Computed values

[HSE06 on r2SCAN geometries] InGaZnO4 (amorphous, low density, 4.75 g/cm³), In atom (bonded to 5 O at 2.09 to 2.19 Å), melt-quench model no. 4, without defects (remark: such values missed their lab check, which had only other elements; a learned potential made the glass; the sign means little, as η is near 1): quadrupole coupling C_Q of ¹¹⁵In = 241 MHz